First-principles data

β-Si3N4 [P63/m] (-3% uniaxial strain along [1-100], other dimensions held) was studied in GFN1-xTB (tight binding), where its reciprocal of the direction-averaged inverse hole effective mass equals 1.603 m_0, its energy relative to the unstrained structure equals 10.30 meV/atom and its axial stress under uniaxial loading (tensile positive) equals -9.780 GPa.
hexagonal IrAgGa₆ [P6̄m2, no. 187] (at 6 GPa) was studied in PBE, where its calculated band gap equals 0.00 eV.